{"formula": "tetragonal Cs2CuAuI6", "sg": "I4/mmm", "xc": "DFT-PBEsol", "V/N [Å³/atom]": 38.2}